Calculated properties

HSE gives Na2TlBiSe4 (R-3m) a calculated least direct gap of 1.41 eV.
HSE predicts that Sr3PbO4 (Pm-3m) has a calculated least direct gap of 2.15 eV.
HSE gives Ga$_{2}$LiNaS$_{4}$ (I-4, tetragonal) a calculated least direct gap of 4.03 eV.
HSE gives BeO$_{6}$P$_{2}$ (P4$_{3}$2$_{1}$2, tetragonal) a calculated least direct gap of 7.98 eV.
HSE gives F$_{3}$OTa (Imm2, orthorhombic) a calculated least direct gap of 5.09 eV.
HSE predicts that chalcopyrite BeCN2 (I-42d) has a calculated least direct gap of 5.18 eV and a density of 3.38 g/cm³.
HSE predicts that AlSbSeZn (Pmn2$_{1}$, orthorhombic) has a calculated least direct gap of 1.41 eV, a density of 4.63 g/cm³ and an energy above competing phases of 28 meV/atom.
r2SCAN+rVV10 predicts that O$_{4}$Pb$_{2}$Th (I4/mmm, tetragonal) has a calculated least direct gap of 2.42 eV.